Calculated properties

transition-state theory on ωB97M-V//r2SCAN+rVV10 run on amorphous HfO2 with 6.7 OH/nm², reaction O-H* + HfCp(NMe2)3 → O-Hf(C5H5)(NMe2)2* + HNMe2 (HfCp(NMe2)3 = (cyclopentadienyl)tris(dimethylamido)hafnium) at a full inhibitor layer of acetic acid (bound by AcOH + OH* → C2H3O2* + H2O; 6.7 per nm²), less one molecule per cell,, 1.19 nm² cell, gas at 10 Pa (remark: not checked against measurements; a surface atom is drawn up, over an unknown barrier; from a constrained structure, not a true saddle; one patch of a glass that a learned potential made; other bonds change too; the inhibitors move aside, over an unknown barrier; the top may be a constrained point on the way into the layer; with estimated vibrations) finished: log10 of the reverse rate constant in s⁻¹ (250 °C) = -5.8